{"compound": "clean (10-10)-oriented GaN surface", "system": "surface Ga atom (bonded to 3 N, and to N of the adsorbate; 0.1 Å below the adsorbate-free surface's top heavy atom) beside intact adsorbed aniline, coverage 1.01 per nm²", "method": "r2SCAN ΔSCF on r2SCAN+rVV10 geometries", "remark": "its lab check passed, but had no case like this", "core-level Ga 2p3/2 binding-energy shift (relative to the substrate's own line) [eV]": 0.33, "initial-state part of the Ga 2p3/2 shift (relative to the substrate's own line) [eV]": 0.23, "final-state (screening) part of the Ga 2p3/2 shift (relative to the substrate's own line) [eV]": 0.10}